1. ordered CaPt2Sn0.5Si1.5 (P-4m2, #115): DFT-r2SCAN per-atom electron population of the occupied Si(3p) states 3.0, occupied Si 3p band center relative to the Fermi level -4.06 eV
2. Cs3Sn2Br4Cl3 (Immm): r²SCAN+rVV10 per-atom electron population of the occupied Cs(5p) states 6.0, occupied Cs 5p band center relative to the valence band maximum -9.05 eV, per-atom electron population of the occupied Sn(5s) states 1.9, occupied Sn 5s band center relative to the valence band maximum -5.98 eV, per-atom electron population of the occupied Sn(5p) states 1.5, per-atom electron population of the occupied Br(4p) states 5.6
3. ZrCu3 (Pmmn, #59): DFT-r2SCAN per-atom electron population of the occupied Zr(4d) states 3.4, occupied Zr 4d band center relative to the Fermi level -2.50 eV, per-atom electron population of the occupied Cu(3d) states 9.7, occupied Cu 3d band center relative to the Fermi level -3.31 eV
4. Cr5FeIr6 (Immm, #71): DFT-r2SCAN per-atom electron population of the occupied Cr(3d) states 5.0, occupied Cr 3d band center relative to the Fermi level -2.06 eV, per-atom electron population of the occupied Fe(3d) states 6.5, occupied Fe 3d band center relative to the Fermi level -3.41 eV, per-atom electron population of the occupied Ir(5d) states 7.9, occupied Ir 5d band center relative to the Fermi level -3.27 eV
5. Fe(TeO3)F (P21/c): r²SCAN+U per-atom electron population of the occupied Fe(3d) states 5.6, occupied Fe 3d band center relative to the valence band maximum -5.75 eV, per-atom electron population of the occupied Te(5s) states 1.4, occupied Te 5s band center relative to the valence band maximum -7.67 eV, per-atom electron population of the occupied Te(5p) states 1.8, occupied Te 5p band center relative to the valence band maximum -4.00 eV
6. ScTaSn (P4/nmm, #129): DFT-r2SCAN per-atom electron population of the occupied Sn(5p) states 3.2, occupied Sn 5p band center relative to the Fermi level -2.85 eV
7. CaCl2·H2O (Pnma, #62): r²SCAN+rVV10 per-atom electron population of the occupied O(2p) states 5.0, occupied O 2p band center relative to the valence band maximum -4.69 eV, per-atom electron population of the occupied H(1s) states 0.3, occupied H 1s band center relative to the valence band maximum -7.25 eV, per-atom electron population of the occupied Cl(3p) states 5.7, occupied Cl 3p band center relative to the valence band maximum -1.22 eV
8. LiPt2CdGa2 (P-3m1): DFT-r2SCAN per-atom electron population of the occupied Ga(4p) states 2.4, occupied Ga 4p band center relative to the Fermi level -3.80 eV
9. Na3ThF7 (Cm, #8): DFT-r2SCAN per-atom electron population of the occupied Th(6d) states 1.1, occupied Th 6d band center relative to the valence band maximum -2.07 eV, per-atom electron population of the occupied Th(5f) states 0.6, occupied Th 5f band center relative to the valence band maximum -1.19 eV, per-atom electron population of the occupied F(2p) states 5.6, occupied F 2p band center relative to the valence band maximum -1.16 eV
10. Sr2PdPtAl4 (Amm2, #38): DFT-r2SCAN per-atom electron population of the occupied Pd(4d) states 9.4, occupied Pd 4d band center relative to the Fermi level -3.89 eV, per-atom electron population of the occupied Pt(5d) states 9.1, occupied Pt 5d band center relative to the Fermi level -4.03 eV, per-atom electron population of the occupied Al(3p) states 2.4, occupied Al 3p band center relative to the Fermi level -2.74 eV
11. TbHP4O12 (P2_1/c, #14): DFT-r2SCAN per-atom electron population of the occupied O(2p) states 5.0, occupied O 2p band center relative to the valence band maximum -2.80 eV
12. SrMgNi2In4 (Amm2, #38): DFT-r2SCAN per-atom electron population of the occupied Ni(3d) states 9.0, occupied Ni 3d band center relative to the Fermi level -1.53 eV, per-atom electron population of the occupied In(5s) states 1.2, occupied In 5s band center relative to the Fermi level -5.70 eV, per-atom electron population of the occupied In(5p) states 2.5, occupied In 5p band center relative to the Fermi level -2.86 eV
13. CuCd2GaSe4 (I-42m): r²SCAN+rVV10 per-atom electron population of the occupied Cu(3d) states 9.8, occupied Cu 3d band center relative to the valence band maximum -1.38 eV, per-atom electron population of the occupied Cd(4d) states 10, occupied Cd 4d band center relative to the valence band maximum -8.61 eV, per-atom electron population of the occupied Ga(4s) states 1.0, occupied Ga 4s band center relative to the valence band maximum -7.87 eV
14. In7Sn4Bi (C2/m): DFT-r2SCAN per-atom electron population of the occupied Sn(5p) states 2.4, occupied Sn 5p band center relative to the Fermi level -2.77 eV, per-atom electron population of the occupied Bi(6s) states 1.7, occupied Bi 6s band center relative to the Fermi level -10.77 eV, per-atom electron population of the occupied Bi(6p) states 3.1, occupied Bi 6p band center relative to the Fermi level -2.75 eV
15. lutetium mononitride (LuN) (Fm-3m, #225): DFT-r2SCAN per-atom electron population of the occupied Lu(5d) states 1.5, occupied Lu 5d band center relative to the valence band maximum -2.70 eV, per-atom electron population of the occupied Lu(4f) states 14, occupied Lu 4f band center relative to the valence band maximum -3.29 eV, per-atom electron population of the occupied N(2p) states 4.2, occupied N 2p band center relative to the valence band maximum -2.56 eV
16. Cs3Mg2PuBr9 (P-3m1, #164): r²SCAN+U per-atom electron population of the occupied Cs(5p) states 6.0, occupied Cs 5p band center relative to the valence band maximum -10.42 eV, per-atom electron population of the occupied Pu(6d) states 1.1, occupied Pu 6d band center relative to the valence band maximum -5.36 eV, per-atom electron population of the occupied Pu(5f) states 6.0, occupied Pu 5f band center relative to the valence band maximum -0.37 eV